Computed values

With PET-OMat-S (machine-learned potential), we obtain for rhombohedral Sc5AlGaN7 (space group R3m) a heat of formation of -1.55 eV per atom.

With r²SCAN, we obtain for tetragonal Ni7Al (space group I4/mmm) (remark: doubtful: it includes the strain energy of another functional's geometry) a heat of formation of -0.20 eV per atom.

With PET-OMAD-S (machine-learned potential), we obtain for monoclinic CuSn2As3 (space group Cc) a heat of formation of -0.04 eV per atom.

With PBEsol, we obtain for PbPdPt2O6 (space group Cmmm) a heat of formation of -0.72 eV per atom.

Calculations on D03 Mn3Ga (space group Fm-3m) with MACE-MPA-0 (machine-learned potential) (remark: not the ground state) yield a heat of formation of -0.05 eV per atom.

With SevenNet-l3i5 (machine-learned potential), we obtain for monoclinic TiMo2NiSi4 (space group Pm) a heat of formation of -0.44 eV per atom.

With HSE06, we obtain for trigonal PdPtZnTe6 (space group P312) (remark: doubtful: it includes the strain energy of another functional's geometry) a heat of formation of -0.32 eV per atom.

Calculations on tetragonal GeTa2C2Sn (space group I-4m2) with PBEsol yield a heat of formation of 0.71 eV per atom.